Computed values

r²SCAN with hybrid band edges predicts that amorphous BeO on 4H-SiC (remark: a learned potential made the glass; this method failed a lab check: barrier for electrons) has a conduction band offset (barrier for electrons) of 2.53 eV.
r²SCAN+rVV10 with HSE06 band edges gives Fm-3m Cu(110) on Pnma YF3(010) (remark: this method failed a lab check: a barrier's change between two metals on one substrate) an n-type Schottky barrier height of 3.11 eV and a p-type Schottky barrier height of 7.21 eV.
r²SCAN+rVV10 predicts that ordered MgTe0.75Se0.25 in P-4m2 has a V/N of 31.4 Å3/atom.
r²SCAN+rVV10 with HSE06 band edges gives R-3m Sb2Te3(0001) on P-3m1 HfS2(0001), fit 2 a valence-band offset (Sb2Te3 minus HfS2) of 1.42 eV and a conduction-band offset (Sb2Te3 minus HfS2) of -0.214 eV.
r²SCAN+rVV10 predicts that the VTe2/monolayer α-In2Se3 (octahedral In down) contact has an unrelaxed work of adhesion of 0.267 J m-2, an equilibrium interlayer distance deq of 3.56 angstrom, a work function Φ of the contact of 4.83 eV and a vacuum level with the sheet relative to that without it of -0.876 eV.
r2SCAN meta-GGA predicts that Zn2GeS4 in I-4 has a V/N of 20.7 Å3/atom.
r²SCAN+rVV10 gives bct In(101)/orthorhombic IrGe(001), fit 2 an interface separation energy of 1.91 J m-2, a shortest film–substrate distance of 2.65 angstrom and a contact potential difference Φ(In) − Φ(IrGe) of -0.834 eV.
r²SCAN+rVV10 with HSE06 band edges predicts that the tetragonal AgInS2(101)/tetragonal CuGaSe2(101) interface, fit 2 has a valence-band offset (AgInS2 minus CuGaSe2) of -0.623 eV and a conduction-band offset (AgInS2 minus CuGaSe2) of -0.533 eV.